Simulation summary

Task: estimate the r2SCAN result for VRhIr₂ intermetallic (Amm2).
Answer: shortest V–Ir bond length 2.65 Å and shortest V–Rh bond length 2.66 Å

Q: What does r2SCAN give for fluorpyromorphite (Pb₅(PO₄)₃F)?
A: The heat of formation is -2.1 eV/atom.

Q: What does r2SCAN give for LaPtCu₂Ga₂ intermetallic (Cmmm)?
A: The electronic DOS at the Fermi energy is 0.55 per eV per atom.

Task: estimate the r²SCAN+rVV10 result for NiPd₃Sb₁₂ (nickel palladium antimonide) (R3̄).
Answer: heat of formation -0.2 eV/atom

Task: estimate the HSE06 result for NaNi(NO3)2 (R-3).
Answer: calculated VBM–CBM gap 0.0 eV

Q: What does HSE06 give for NaYCo₂F₈ (sodium yttrium cobalt fluoride) (Cmmm)?
A: The calculated smallest direct gap is 5.05 eV.

Q: What does r²SCAN shifted to the HSE06 gap give for Ca2 H2 Te1 (I4/mmm)?
A: The long-wavelength refractive index is 2.39, the optical dielectric constant is 5.71, the RI at 589 nm is 2.57, the birefringence in the long-wavelength limit is 0.011, the optical anisotropy Δn (589 nm) is 0.033 and the direct absorption onset at α = 1 μm⁻¹ is 2.68 eV.

Task: estimate the r²SCAN+U result for CaCr2O4 (Pnma).
Answer: separation of the two highest valence bands in the VBM spin channel 0.00 eV

Task: estimate the HSE06 result for Cs₂Ni₂PaS₄ (cesium nickel protactinium sulfide) (C2/m).
Answer: calculated VBM–CBM gap 0.9 eV

Q: What does r²SCAN+rVV10 give for Hg1 I2 Li2 S1 (Cmc2₁)?
A: The hole effective mass along the a axis is 1.4 m_e, the hole effective mass along c is 4.4 m_e and the effective mass of holes in the b direction is 4.6 m_e.

Q: What does r²SCAN+U give for Ag₄Ni₂F₉ (silver nickel fluoride) (C2/c) (remark: elastically unstable)?
A: The C44 is 4.4 GPa, the C55 is 16.6 GPa, the C66 is 6.6 GPa, the C15 is 10.6 GPa, the C25 is 4.5 GPa and the C35 is 6.4 GPa.

Q: What does r2SCAN give for Sc₄Zr intermetallic (I4/m)?
A: The R at λ = 450 nm is 48 %, the R at λ = 550 nm is 53 %, the R at λ = 633 nm is 55 % and the R at λ = 650 nm is 55 %.

Task: estimate the r2SCAN result for Ba₂RhAg intermetallic (Amm2).
Answer: L* (CIELAB colour) 76, redness (a*) 2, b* value 0.00 and C*_ab 2

Q: What does r2SCAN give for Sc₄RhPt₂ intermetallic (R3̄m)?
A: The total DOS at the Fermi energy calculated with SOC is 0.37 per eV per atom and the atomization energy per atom with SOC is 5.65 eV/atom.

Q: What does r2SCAN give for Gd3Ni (Pnma)?
A: The shortest Gd–Ni bond length is 2.77 Å.

Q: What does r2SCAN give for La₂IrAuGa intermetallic (P2₁/m)?
A: The heat of formation is -0.8 eV/atom.